Calculated properties

According to r2SCAN, a Zn atom (bonded to 4 O; 3.43 Å from the defect) at an O vacancy (charge 0; the missing O was bonded to 1 In, 1 Ga and 1 Zn; nearest metals In at 1.1 Å, Zn at 1.8 Å, Ga at 2.9 Å, Zn at 3.1 Å and Zn at 3.3 Å) in amorphous 1:1:4 indium-gallium-zinc oxide (remark: such values missed their lab check; a learned potential made the glass) has a ⁶⁷Zn NQCC (C_Q) of -12.8 MHz and a ηQ of 0.65.
At the HSE06 on r2SCAN geometries level, a Zn atom (bonded to 4 O; 2.16 Å from the defect) at an O vacancy holding one H (charge -1; as H on metal; the missing O was bonded to 2 In and 1 Zn; nearest metals In at 1.6 Å, In at 1.8 Å, Zn at 2.2 Å, Zn at 2.6 Å and In at 3.4 Å) in a-InGaZnO4 at a low density of 5.24 g/cm³ (remark: such values missed their lab check; a learned potential made the glass; metals trap two of the electrons, and in HSE06 such forms are almost never as stable as charge +1; the sign means little, as η is near 1) shows a ⁶⁷Zn NQCC (C_Q) of -20.6 MHz.
At the LAK on r2SCAN geometries level, a Zn atom (bonded to 4 O; 3.52 Å from the defect) at interstitial H (charge -1; as H on metal; nearest metals Zn at 1.6 Å, Zn at 1.9 Å, Zn at 2.6 Å, Ga at 2.8 Å and Zn at 3.2 Å) in amorphous In-Ga-Zn oxide (In:Ga:Zn = 1:1:2) (remark: such values missed their lab check; a learned potential made the glass; usually not the lowest form at this charge) shows a ⁶⁷Zn NQCC (C_Q) of 26.9 MHz.
At the HSE06 on r2SCAN geometries level, a Zn atom (bonded to 4 O; 3.28 Å from the defect) at an O vacancy holding one H (charge +1; as H on metal; the missing O was bonded to 2 Ga and 1 Zn; nearest metals Ga at 1.7 Å, Zn at 1.9 Å, Ga at 2.1 Å, Ga at 2.9 Å and In at 3.5 Å) in amorphous In-Ga-Zn oxide (In:Ga:Zn = 1:3:2) (remark: such values missed their lab check; a learned potential made the glass) shows a ⁶⁷Zn NQCC (C_Q) of 23.2 MHz.
At the HSE06 on r2SCAN geometries level, a Zn atom (bonded to 4 O; 3.67 Å from the defect) at interstitial H (charge -1; as H on metal; nearest metals Zn at 1.7 Å, In at 1.9 Å, Zn at 2.6 Å, Zn at 2.8 Å and Zn at 3.2 Å) in amorphous In-Zn oxide (In:Zn = 1:3) (remark: such values missed their lab check; a learned potential made the glass; usually not the lowest form at this charge) shows a ⁶⁷Zn NQCC (C_Q) of -21.6 MHz.
At the HSE06 on r2SCAN geometries level, a Zn atom (bonded to 4 O; 3.54 Å from the defect) at an O vacancy holding one H (charge +1; as H on metal; the missing O was bonded to 1 Ga and 3 Zn; nearest metals Zn at 1.5 Å, Zn at 2.1 Å, Zn at 2.1 Å, Ga at 2.4 Å and Zn at 3.4 Å) in amorphous GaZnO_x (Ga/Zn = 1/5) (remark: such values missed their lab check; a learned potential made the glass) shows a ⁶⁷Zn NQCC (C_Q) of 20.5 MHz.
According to LAK on r2SCAN geometries, a Zn atom (bonded to 5 O; 2.50 Å from the defect) at interstitial H (charge +1; as a hydroxyl; nearest metals Ga at 2.3 Å, Ga at 2.3 Å, Zn at 2.4 Å, Zn at 2.5 Å and In at 2.6 Å) in amorphous 2:2:1 indium-gallium-zinc oxide (remark: such values missed their lab check; a learned potential made the glass; includes a lasting rearrangement of the glass) has a ⁶⁷Zn NQCC (C_Q) of -22.8 MHz.
According to LAK on r2SCAN geometries, a Zn atom (bonded to 4 O; 3.83 Å from the defect) at an O vacancy (charge +2; the missing O was bonded to 3 In; nearest metals In at 2.5 Å, In at 2.5 Å, In at 2.5 Å, In at 3.3 Å and Zn at 3.4 Å) in amorphous 2:1:2 indium-gallium-zinc oxide (remark: such values missed their lab check; a learned potential made the glass; includes a lasting rearrangement of the glass) has a ⁶⁷Zn NQCC (C_Q) of -24.6 MHz.
According to HSE06 on r2SCAN geometries, a Zn atom (neighbours O at 1.93, 2.00 and 2.04 Å; H at 1.67 Å; nearest metal Zn at 2.66 Å; 1.67 Å from the defect) at an O vacancy holding one H (charge +1; as H on metal; the missing O was bonded to 2 In and 2 Zn; nearest metals Zn at 1.9 Å, In at 2.1 Å, In at 2.9 Å, Zn at 3.1 Å and Ga at 3.1 Å) in amorphous In-Ga-Zn oxide (In:Ga:Zn = 3:1:2) (remark: such values missed their lab check; a learned potential made the glass) has a ⁶⁷Zn NQCC (C_Q) of 18.8 MHz and a ηQ of 0.71.
At the r2SCAN level, a Zn atom (bonded to 4 O; 2.89 Å from the defect) at an O vacancy holding one H (charge -1; as H on metal; the missing O was bonded to 3 In; nearest metals In at 1.9 Å, In at 2.2 Å, In at 2.4 Å, In at 2.5 Å and Ga at 3.6 Å) in amorphous In-Ga-Zn oxide (In:Ga:Zn = 5:1:6) (remark: such values missed their lab check; a learned potential made the glass; it may ionize in a larger cell; metals trap two of the electrons, and in HSE06 such forms are almost never as stable as charge +1; includes a lasting rearrangement of the glass) shows a ⁶⁷Zn NQCC (C_Q) of -10.3 MHz and a ηQ of 0.28.